{"compound": "K2NaNbSe4", "space_group": "I-42m", "method": "PET-MAD-S 1.6 (machine-learned potential)", "enthalpy of formation [eV per atom]": -1.3}
{"compound": "MgHg4STeSe3", "space_group": "Pm", "method": "PET-MAD-S 1.6 (machine-learned potential)", "enthalpy of formation [eV per atom]": -0.4}
{"compound": "Hf2V3Fe", "space_group": "P6_3/mmc", "method": "GGA-PBEsol", "enthalpy of formation [eV per atom]": -0.2}
{"compound": "Zr4V8W4CN7", "space_group": "Fmm2", "method": "MACE-MPA-0 (machine-learned potential)", "enthalpy of formation [eV per atom]": -0.7}
{"compound": "BaSeAsPO8", "space_group": "Cm", "method": "GGA-PBEsol", "enthalpy of formation [eV per atom]": -1.7}
{"compound": "Cu2Au2In5Sn3", "space_group": "Fmm2", "method": "GGA-PBEsol", "enthalpy of formation [eV per atom]": -0.1}
{"compound": "BeAg2SiSe4", "space_group": "I-4", "method": "r2SCAN+rVV10", "enthalpy of formation [eV per atom]": -0.5}
{"compound": "VRuRhZn", "space_group": "F-43m", "method": "r²SCAN", "enthalpy of formation [eV per atom]": -0.4}
{"compound": "Mg3InLa2PtLi", "space_group": "Cm", "method": "GGA-PBEsol", "enthalpy of formation [eV per atom]": -0.4}
{"compound": "TaNbNi2Si2", "space_group": "Pmn21", "method": "r²SCAN", "enthalpy of formation [eV per atom]": -0.7}
{"compound": "TaSiTe", "space_group": "P4/nmm", "method": "HSE06+D3(BJ)", "remark": "doubtful: it includes the strain energy of another functional's geometry", "enthalpy of formation [eV per atom]": -0.5}
{"compound": "GeBi2S2Te2", "space_group": "R3m", "method": "LDA", "enthalpy of formation [eV per atom]": -0.3}
{"compound": "Ti3TaGa2C2", "space_group": "P3m1", "method": "LDA", "remark": "doubtful: it includes the strain energy of another functional's geometry", "enthalpy of formation [eV per atom]": -0.8}
{"compound": "Hf3Co6B3Si2Ge", "space_group": "Fmm2", "method": "r²SCAN", "enthalpy of formation [eV per atom]": -0.6}
{"compound": "Pt3Ti2NiAl9", "space_group": "R3", "method": "WC", "remark": "doubtful: it includes the strain energy of another functional's geometry", "enthalpy of formation [eV per atom]": -0.5}
{"compound": "BaPt2In", "space_group": "R-3m", "method": "AM05", "remark": "doubtful: it includes the strain energy of another functional's geometry", "enthalpy of formation [eV per atom]": -0.6}
{"compound": "SnTe5", "space_group": "P2/m", "method": "LDA", "remark": "doubtful: it includes the strain energy of another functional's geometry", "enthalpy of formation [eV per atom]": 0.0}
{"compound": "ordered LaAs0.8Sb0.2", "space_group": "C2/m", "method": "MACE-MPA-0 (machine-learned potential)", "enthalpy of formation [eV per atom]": -1.5}
{"compound": "IrCoCuAl", "space_group": "F-43m", "method": "GGA-PBEsol", "enthalpy of formation [eV per atom]": -0.2}
{"compound": "Ba4Zn2AgAl", "space_group": "Pmm2", "method": "PET-OMat-S (machine-learned potential)", "enthalpy of formation [eV per atom]": -0.2}
{"compound": "TiRh3In2", "space_group": "Cmmm", "method": "TM", "remark": "doubtful: it includes the strain energy of another functional's geometry", "enthalpy of formation [eV per atom]": -0.7}
{"compound": "LaTeO", "space_group": "Cmce", "method": "SCAN+rVV10", "remark": "doubtful: it includes the strain energy of another functional's geometry", "enthalpy of formation [eV per atom]": -2.7}
{"compound": "La3CePt16In4", "space_group": "P-43m", "method": "r2SCAN+rVV10", "enthalpy of formation [eV per atom]": -0.9}
{"compound": "ordered NbPtS3Te0.5Se0.5", "space_group": "Cm", "method": "BEEF-vdW", "enthalpy of formation [eV per atom]": -0.6}